Q: What does DFT (r2SCAN) give for Na2In2TeS6 [C2/m, monoclinic]?
A: The m_e* (DOS) is 1.3 m_e, the effective conduction band density of states (300 K) is 3.5e+19 per cm³, the energy separation between the two lowest conduction bands is 0.22 eV, the effective mass of a hole (m*_h) is 1.3 m_e, the density of states effective mass of holes is 3.7 m_e and the N_V (300 K) is 1.8e+20 per cm³.

Q: What does r2SCAN+rVV10 give for Tl4Bi2S5 [Pnma]?
A: The mean atoms-in-molecules (AIM) basin volume for Tl is 29.9 Å3, the mean atoms-in-molecules (AIM) basin volume for Bi is 22.1 Å3 and the mean atoms-in-molecules (AIM) basin volume for S is 27.1 Å3.

Q: What does DFT (r2SCAN) give for CaPdO3 [P6_322, hexagonal]?
A: The atomic volume is 13.5 Å3/atom.

Task: estimate the r2SCAN+rVV10 result for La3RuTe2 [I4/mmm, tetragonal] (remark: metallic, and in good metals electrons carry most of the heat).
Answer: Pugh's ductility index (B/G) 2.07, longitudinal acoustic velocity 3.60 km/s, transverse speed of sound 1.95 km/s, mean sound velocity v_m 2.18 km/s, θ_Debye 205 K and κ_min 0.42 W/mK

Q: What does DFT (r2SCAN) give for Sc5Mg4Rh [P4/mmm, tetragonal]?
A: The volume-normalised absorption cross-section of a small spherical particle in water over 400–700 nm is 24 μm²/μm³ and the volume-normalised absorption cross-section of a small spherical particle in water over 700–1350 nm is 7.4 μm²/μm³.

Task: estimate the DFT (r2SCAN) result for Th2Cu [I4/mcm].
Answer: Re ε_r at 633 nm wavelength -25 and optical dielectric constant (imaginary part, 633 nm) 33

Task: estimate the hybrid DFT (HSE06) result for C12H10CuN6O3 [P-1, triclinic].
Answer: theoretical band gap E_g 2.92 eV

Task: estimate the DFT (r2SCAN) result for Ti2Ni2Ga [P4/mbm].
Answer: ρλ along the worst axis 29.9 ×10⁻¹⁶ Ω m²

Q: What does DFT (r2SCAN) give for Ca2NiAs2 [Cmc21]?
A: The Bader partial charge averaged over Ca sites is 1.40 e, the Bader partial charge averaged over Ni sites is 0.01 e and the Bader partial charge averaged over As sites is -1.41 e.

Task: estimate the r2SCAN+rVV10 result for BaY2S4 [Cmcm, orthorhombic].
Answer: ΔE_f -2.48 eV atom⁻¹

Task: estimate the DFT (r2SCAN) result for Ba3Sc2ZrO9 [P-3m1, trigonal].
Answer: elastic constant C11 225 GPa, elastic constant C12 86.5 GPa, elastic constant C13 98.0 GPa, elastic constant C33 212 GPa, elastic constant C44 78.7 GPa and elastic constant C14 -15.2 GPa

Task: estimate the r2SCAN+U+rVV10 result for α-VTeO4.
Answer: effective electron mass at 18° to the c direction 1.9 m_e, electron eff. mass (18° off the (100) normal) 4.4 m_e and b-axis electron effective mass 4.7 m_e

Q: What does DFT (r2SCAN) give for Pd9CuGa2 [P4/mmm, tetragonal]?
A: The first-neighbor distance r(Pd–Cu) is 2.72 Å, the shortest Pd–Pd distance is 2.72 Å and the first-neighbor distance r(Pd–Ga) is 2.73 Å.

Q: What does DFT (r2SCAN) give for Ti4SnO10 [P-1, triclinic]?
A: The occupation n_2p per O atom is 4.9 and the normalized first moment of the occupied O 2p projected density of states about the VBM is -2.75 eV.

Q: What does DFT (r2SCAN) give for LaSn [Cmcm]?
A: The elastic constant C11 is 100 GPa, the elastic constant C12 is 30.3 GPa, the elastic constant C13 is 56.4 GPa, the elastic constant C22 is 124 GPa, the elastic constant C23 is 19.3 GPa and the elastic constant C33 is 100 GPa.

Q: What does DFT (r2SCAN) give for TaRu3 [Pm-3m]?
A: The first-neighbor distance r(Ta–Ru) is 2.74 Å.